DFT results

| crystal | space group | case | method | remark | surface energy [J/m2] |
|---|---|---|---|---|---|
| YVNi2Sn2 | R3m | (0001) surface, no spin | r2SCAN meta-GGA | may be polar | 1.31 |
| Sn₃SrTe₄ | P4/mmm, #123 | (112) facet | r²SCAN+rVV10 | - | 0.40 |
| SbTe₃ | P4/mmm, #123 | (211) facet | r²SCAN+rVV10 | - | 0.30 |
| SbScTe | Pnma, #62 | (102) facet | r2SCAN meta-GGA | - | 0.46 |
| α-strontium aluminate | - | (011) facet | r2SCAN meta-GGA | - | 1.48 |
| Mg₇NiO₈ | P4/mmm, #123 | (112) facet | r²SCAN+U | - | 3.18 |
| ScV2Al4 | I4/mmm | (301) surface | r2SCAN meta-GGA | - | 1.96 |
| BaMg10Ag2 | Fmmm | (011) surface | r2SCAN meta-GGA | - | 0.75 |
| Al₄CuInS₈ | F4̄3m, #216 | (100) facet | r2SCAN meta-GGA | - | 0.37 |
| Sc2Pt | Pnma | (102) surface | r2SCAN meta-GGA | - | 1.43 |
| 2H-niobium diselenide | P6₃/mmc, #194 | (0001) facet | r²SCAN+rVV10 | - | 0.21 |
| AgPS3 | C2/m | (11-1) surface | r²SCAN+rVV10 | - | 0.30 |
| Ag₂GeMgO₄ | Pc, #7 | (101) facet | r2SCAN meta-GGA | may be polar | 0.91 |
| Hf3TiSn4O12 | Pm | (021) surface | r2SCAN meta-GGA | - | 0.70 |
| Li5Mg2Ag5 | C2/m | (100) surface | r2SCAN meta-GGA | - | 0.79 |
| NTi₂Zr | Cmmm, #65 | (110) facet | r2SCAN meta-GGA | - | 2.38 |